crystal & space group & case & theory & remark & energy of formation [eV] \\
\hline
ordered Ga0.125Al0.875N & Cm & neutral V_Al (site 6 of 7), 32-site supercell, all Δμ = 0 relative to the elemental phases & LDA & - & 9.94 \\
ZrNbCN & P4/mmm & neutral V_C, 32-site supercell, all Δμ = 0 relative to the elemental phases & PBEsol & - & 0.24 \\
trinickel tetrasulfide (Ni3S4) & I41/amd & neutral Ni_S, supercell of 28 atoms, under sulfur-rich conditions & r²SCAN & doubtful: it includes the strain energy of another functional's geometry & 3.33 \\
Si4GeC3 & P-43m & neutral Ge_i, 32-site supercell, all Δμ = 0 relative to the elemental phases & PBE & - & 2.97 \\
ordered Mg0.25Zn0.75O & P-43m & neutral Mg_Zn, 32-site supercell, all Δμ = 0 relative to the elemental phases & PBE & - & -2.43 \\
CdZn2O3 & P63mc & neutral V_Cd, 36-site supercell, all Δμ = 0 relative to the elemental phases & PBEsol & - & 4.54 \\
ordered Si0.5Ge0.5 & Cm & neutral Si_Ge (site 1 of 5), supercell of 30 atoms, under germanium-rich conditions & PET-OMat-S (machine-learned potential) & - & -0.05 \\
In4P2AsSb & R3m & neutral V_P (site 2 of 2), 32-site supercell, all Δμ = 0 relative to the elemental phases & PBE & - & 1.95 \\
ordered Hf0.2Ti0.8N & R-3m & neutral V_N (site 1 of 3), 40-site supercell, all Δμ = 0 relative to the elemental phases & PBEsol & - & 3.05 \\
Sc2In3AlN6 & Pm & neutral N vacancy (next to 2 Al, 3 In and 1 Sc), 24-atom cell, from the pure elements & SevenNet-l3i5 (machine-learned potential) & - & 1.72 \\
ordered Sn0.25Si0.25Ge0.5 & R3m & neutral V_Sn (site 1 of 2), 32-site supercell, all Δμ = 0 relative to the elemental phases & PBEsol & doubtful: it includes the strain energy of another functional's geometry & 1.01 \\
ScGe2SbTe5 & P3m1 & neutral V_Te (next to 6 Ge), 36-site supercell, all Δμ = 0 relative to the elemental phases & rev-vdW-DF2 & - & 2.44 \\
Hg3SeTe2 & P3m1 & neutral H interstitial, 24-atom cell, from the pure elements & PBE+D3(BJ) & - & 1.01 \\
Hf3Ti3C2N4 & Cm & neutral V_C (next to 4 Hf and 2 Ti), 36-site supercell, all Δμ = 0 relative to the elemental phases & MACE-MPA-0 (machine-learned potential) & - & 1.91 \\
B2 MgSc & - & neutral Mg_Sc, supercell of 32 atoms, under magnesium-rich conditions & r²SCAN & - & 0.05 \\
Ca3Zr3Sn2C2 & P-4m2 & neutral V_Zr (site 1 of 2), 30-site supercell, all Δμ = 0 relative to the elemental phases & PBEsol & - & 1.63 \\